DFT results

monoclinic zirconium oxide [P2₁/c], tantalum-on-zirconium substitution next to a magnesium-on-zirconium substitution, charge -2, spin 1/2, about C1 symmetry, nucleus: Zr with 7 O at 2.07 to 2.26 Å, 3.47 Å from the atom with the most spin; HSE; net spin on the atom (in its Voronoi cell): 0.014 electrons; net s spin on the atom (in its PAW sphere): 0.002 electrons; net d spin on the atom (in its PAW sphere): 0.010 electrons
ordered Hf₀.₅Zr₀.₅O₂ [Pc], yttrium-on-zirconium substitution next to an yttrium-on-hafnium substitution, polar orthorhombic phase, Hf and Zr in alternate (001) planes, charge -1, spin 1/2, about C1 symmetry, nucleus: Hf with 7 O at 2.05 to 2.21 Å, 2.16 Å from the atom with the most spin; r2SCAN on HSE06 geometries (remark: this charge is never the stable one); net spin on the atom (in its Voronoi cell): -0.015 electrons
4H-carborundum [P6₃mc], molybdenum in an interstitial position, 4H polytype, charge +3, spin 3/2, about C3v symmetry, nucleus: Si with 4 C at 1.88 to 1.91 Å, 3.69 Å from the atom with the most spin, mean of 3 alike; PBEsol on HSE06 geometries (remark: the ground state is unsure); net spin on the atom (in its Voronoi cell): 0.013 electrons
Si (elemental silicon), substitutional tungsten atom, charge -1, spin 1/2, about D2d symmetry, nucleus: Si with 4 Si at 2.35 to 2.36 Å, 7.71 Å from the atom with the most spin, mean of 4 alike; PBEsol on HSE06 geometries; net spin on the atom (in its Voronoi cell): 0.003 electrons
baddeleyite-type hafnium dioxide, tellurium-on-oxygen substitution, charge +1, spin 1/2, on the O site with 3 Hf at a mean 2.08 Å, about C1 symmetry, nucleus: Hf with 6 O at 2.02 to 2.26 Å and 1 Te at 2.93 Å, 2.93 Å from the atom with the most spin; r2SCAN on HSE06 geometries (remark: this charge is never the stable one); net spin on the atom (in its Voronoi cell): 0.024 electrons
AlN (aluminium nitride), nitrogen vacancy next to an yttrium-on-aluminum substitution, charge 0, spin 1/2, about Cs symmetry, nucleus: Al with 3 N at 1.86 to 1.93 Å, 2.98 Å from the atom with the most spin, mean of 2 alike; r2SCAN on HSE06 geometries; net spin on the atom (in its Voronoi cell): 0.077 electrons
wurtzite GaN [P63mc], Mn on Ga's site next to interstitial N, charge 0, spin 5/2, about C1 symmetry, nucleus: Mn with 5 N at 1.89 to 2.07 Å, part of the defect and with the most spin; PBEsol on HSE06 geometries (remark: a state with opposed spins is lower; not HSE06's ground state); net spin on the atom (in its Voronoi cell): 3.584 electrons
Ge (germanium), vacancy next to a substitutional arsenic atom, at the measured lattice, charge 0, spin 1/2, about Cs symmetry, nucleus: Ge with 4 Ge at 2.44 to 2.48 Å, 2.48 Å from the atom with the most spin, mean of 2 alike; DD-PBE0 on HSE06 geometries (remark: probably depends on the cell's size; sensitive to the k-mesh); net spin on the atom (in its Voronoi cell): 0.041 electrons
HfSiO₄ (hafnium orthosilicate) [I4₁/amd], silicon-on-hafnium antisite next to a lanthanum-on-hafnium substitution, charge -2, spin 1/2, about C1 symmetry, nucleus: Si with 3 O at 1.71 to 1.77 Å, part of the defect and with the most spin; HSE; net spin on the atom (in its Voronoi cell): 0.618 electrons; net s spin on the atom (in its PAW sphere): 0.258 electrons; net p spin on the atom (in its PAW sphere): 0.152 electrons; net d spin on the atom (in its PAW sphere): 0.004 electrons
A-type lanthanum(III) oxide, hydrogen in an interstitial position next to a nitrogen-on-oxygen substitution, charge +1, spin 1/2, on the O site with 6 La at a mean 2.73 Å, about C1 symmetry, nucleus: La with 6 O at 2.28 to 2.69 Å, 1 H at 2.52 Å and 1 N at 2.91 Å, 2.91 Å from the atom with the most spin; HSE (remark: this charge is never the stable one); net spin on the atom (in its Voronoi cell): 0.005 electrons; net p spin on the atom (in its PAW sphere): 0.004 electrons; net d spin on the atom (in its PAW sphere): -0.001 electrons; net f spin on the atom (in its PAW sphere): 0.001 electrons
cubic yttrium(III) oxide, oxygen vacancy next to an aluminum-on-yttrium substitution, charge -1, spin 1/2, on the Y site with 6 O at a mean 2.28 Å, about C1 symmetry, nucleus: Y with 5 O at 2.24 to 2.36 Å, with the most spin; r2SCAN on HSE06 geometries; net spin on the atom (in its Voronoi cell): 0.221 electrons
GaP (gallium(III) phosphide), gallium vacancy next to a tellurium-on-phosphorus substitution, charge -1, spin 1/2, about Cs symmetry, nucleus: Ga with 4 P at 2.35 to 2.38 Å, 2.35 Å from the atom with the most spin; r2SCAN on HSE06 geometries; net spin on the atom (in its Voronoi cell): 0.003 electrons